| Crystal | Symmetry | Theory | Density [g/cm³] | Mean distance to the nearest neighbour [Å] | Lattice constant a [Å] | Lattice constant c [Å] | Mean distance from Hf to its 4 nearest neighbours [Å] | Mean distance from Sn to its 4 nearest neighbours [Å] |
|---|---|---|---|---|---|---|---|---|
| tetragonal HfSnO4 | I4_1/a, No. 88 | DFT (PBE) | 8.562 | 2.025 | 5.119 | 10.69 | 2.136 | 2.003 |